Calculations on an O atom (bonded to 2 Ga and 2 Zn; to 2 Ga and 1 Zn without the defect; 3.76 Å from the defect) at interstitial H (charge +1; as a hydroxyl; nearest metals In at 2.5 Å, Zn at 2.6 Å, Zn at 2.8 Å, Ga at 2.9 Å and Zn at 3.2 Å) in reduced-density amorphous InGaZnO₄ (ρ = 5.53 g cm⁻³) with LAK on r2SCAN geometries (remark: such values missed their lab check; a learned potential made the glass) yield a quadrupole coupling C_Q of ¹⁷O of 3.61 MHz.